First-principles data

compound  system  functional  remark  mean ICOHP for Cl-Ga pairs where the added Cl binds to 1 Ga [eV]  ICOBI_avg (Cl–Ga) for added Cl with 1 Cl–Ga bonds
initially bare GaN(10-10), after adsorbing 2.0 Cl per nm²  0.99 nm² cell  r2SCAN+rVV10  from a provisional projection  -7.13  0.89